Simulation summary

r²SCAN gives AgAu2Zn (Cmmm) a (ρλ)_max (worst transport axis) of 11.1 ×10⁻¹⁶ Ω m².
r²SCAN predicts that La3AuGe2 (Pnma) has a La spin moment magnitude (with SOC) of 0.19 μ_B and a net spin magnetic moment including spin–orbit interaction of 1.74 μB per formula unit.